Calculated properties

PBEsol ΔSCF on r2SCAN+rVV10 geometries gives a C atom (in C8H10O2Ru; bonded to 2 H, C and Ru; one of 2 alike) of the adsorbed product of the step Ru(dmbd)(CO)3 → Ru(dmbd)(CO)2* + CO* (dmbd = 2,3-dimethylbutadiene) on clean TiN(100) (coverage 0.86 per nm²) (remark: its lab check passed, but had no case like this; the product may have lower forms; the hole is probably overscreened in this small cell; a charge-transfer final state, so the main line may lie higher) a C 1s core-level binding energy relative to EF (calibrated against one experimental peak) of 284.00 eV.
HSE06 gives a substitutional niobium impurity at the zirconium site in t-ZrO₂ (remark: this method missed its lab check) a most positive thermodynamically stable charge state of 1 e and a lowest charge state that is stable of -1 e.
HSE06 gives N on Te's site in free-standing monolayer 2H-WTe2 a favored charge state with the Fermi energy at the gap centre of -1 e, a maximum stable defect charge q_max of 0.00 e and a stable charge state, min. of -1 e.
LAK on r2SCAN geometries gives an H atom (neighbours Ga at 1.72 Å (which has 3 O), Ga at 1.74 Å (3 O); nearest O at 2.66 and 2.68 Å) at an O vacancy holding one H (charge +1; as H on metal; the missing O was bonded to 1 In and 2 Ga; nearest metals Ga at 1.9 Å, Ga at 1.9 Å, In at 2.7 Å, Zn at 3.4 Å and In at 3.5 Å) in amorphous InGaZnO_x (In/Ga/Zn molar ratio 1/3/2) (remark: such values missed their lab check, which had only other elements; a learned potential made the glass) a ²H quadrupolar coupling constant (C_Q) of 0.073 MHz and a quadrupole asymmetry parameter η of 0.27.
transition-state theory on rev-vdW-DF2//r2SCAN+rVV10 gives the reaction Ru(cymene)(chd) → Ru(cymene)* + chd (Ru(cymene)(chd) = (1,3-cyclohexadiene)(p-cymene)ruthenium) on H-terminated Si(100)-(2×1), one H per surface dimer atom (1.18 nm² cell, gas at 10 Pa) (remark: this method missed its lab check on sticking probabilities; a lower path may exist; crowded by its periodic images; the adsorbed product is no minimum) a log10 of the site-normalized net reaction rate in s⁻¹ at 150 °C, with competing channels neglected of -10.3, a log10 of the site-normalized net reaction rate in s⁻¹ at 250 °C, with competing channels neglected of -8.6, a log10 of the site-normalized net reaction rate in s⁻¹ at 350 °C, with competing channels neglected of -7.4 and a log10 of the site-normalized net reaction rate in s⁻¹ at 450 °C, with competing channels neglected of -6.5.
r2SCAN+rVV10 predicts that single Sb atom on freestanding monolayer h-BN with one B vacancy (where it lands, in a periodic sheet of 71 atoms) has a top filled electronic level, measured from the vacuum level on the side where the atom sits of -5.83 eV and a lowest unoccupied eigenvalue aligned to the electrostatic vacuum potential on the atom's side of -1.43 eV.
ωB97M-V//ωB97X-D3(BJ) predicts that gaseous BHEt (name: ethylhydridoboron) (remark: not checked against measurements) has a vertical ionization energy of 7.74 eV.
r2SCAN+rVV10 gives O-deficient, La-doped monoclinic HfO₂ (P21/c), 6.25% of cation sites holding La and 1.56% of O sites empty for charge neutrality (clamped to the polar phase's (111) plane at -3% biaxial strain, in its own lowest orientation, one quasi-random Hf30La2O63 cell) a mean qB(La) of 2.13 e, a mean qB(Hf) of 2.71 e and a mean qB(O) of -1.36 e.
ωB97M-V/SMD//B3LYP-D4 predicts that Si–Si bond cleavage by aqueous HF₂⁻ at the (111)-like Si(OH)-Si corner site of the H-terminated Si10 cage cluster (3 further explicit waters, etchant at 1 mol/L, associative path) (remark: this method missed its lab check) has a reactant-complex free energy at 25 °C, referenced to the free reactants of 17.0 kJ/mol, a G(TS1) − G(separated reactants) for Si–F formation at 25 °C of 52.5 kJ/mol, a Gibbs free energy at 25 °C of adduct intermediate Int1 referenced to the infinitely separated reactants of 40.6 kJ/mol, a relative free energy of the bond-cleaved second intermediate bearing a new group on its center (25 °C, sum of isolated reactants set to zero) of 47.4 kJ/mol, a Gibbs free energy of TS3 (2 H transfers) relative to the separated reactants at 25 °C of 73.7 kJ/mol and a ΔG(separated reactants → product complex) at 25 °C of -62.0 kJ/mol.
HSE06 gives a Ge vacancy near the pseudomorphic Si₀.₅Ge₀.₅/Si(001) interface (2.1 Å into the Si0.5Ge0.5 from interface 1, at a site bonded to 2 Ge + 2 Si) (remark: one site in one model; this method missed its lab check) an effective electron correlation energy, U_eff, of the defect in charge state -1 of 0.15 eV.
CCSD(T)//ωB97X-D3(BJ) predicts that MoOBr⁺ formation from gas-phase MoO₂Br (e⁻ + MoO₂Br → MoOBr⁺ + O + 2e⁻) (remark: not checked against measurements; some of this molecule's thresholds have a large triples correction) has a thermochemical threshold Eth(0 K) of 14.56 eV.
r2SCAN+rVV10 gives the previously adsorbate-free (101̄0) face of AlN loaded with 4.3 HCl per square nanometer (0.93 nm² cell) an initial-state mean Bader charge of the surface aluminum atoms that go on to bond 1 added Cl of 2.43 e, an average Bader charge on surface Al atoms with 1 added Cl, after surface modification of 2.50 e, an avg. Al-N back bond length, surface before modification, intact bonds, surface Al with 1 added Cl of 1.810 Å and an avg. Al-N back bond length, modified surface, intact bonds, surface Al with 1 added Cl of 1.884 Å.
PBEsol ΔSCF on r2SCAN geometries predicts that a pair made of a substitutional phosphorus impurity at the silicon site and a substitutional germanium impurity at the silicon site in beta-Si₃N₄ (charge +1, atom: N with 1 P at 1.64 Å, 1 Si at 1.77 Å and 1 Ge at 1.88 Å, 1.6 Å from the defect) (remark: such values missed their lab check) has a nitrogen 1s core-electron binding energy minus its value at the same site in the defect-free lattice of 1.27 eV and a N 1s BE shift referenced to the mean over N sites in the pristine host of 1.37 eV.
ωB97M-V/SMD//B3LYP-D4 with 12 explicit outer waters gives [Ga(C₃H₄N₂)(OH)(H₂O)₄]2+ (solvent: water) (octahedral, singlet, ligand bound by 1 ring N, protonated at ring N; ligand, in any protonation state: pyrazole) a net intrinsic atomic orbital charge of the outer-sphere water molecules of 0.51 e.
ωB97M-V/C-PCM//B3LYP-D4 predicts that the aqueous cleavage of the Si-O bond of SiH3-OSiH3 (a cluster model of hydrogen silsesquioxane) by HF with H3O⁺ (3 further explicit waters, etchant at 1 mol/L, its parts already together, an alternative to the lowest path found, associative path) (remark: this method missed its lab check; rough, as a constrained structure stands in for a saddle) has an activation free energy at 25 °C (largest rise from the reactants or any earlier minimum) of 69.7 kJ/mol.
RPBE + defect scattering theory predicts that a carbon interstitial in LaSi₂ in I4₁/amd (remark: not checked against measurements) has an average residual resistivity per at.% over crystal directions, dilute limit of 23.4 μΩ cm per at.%.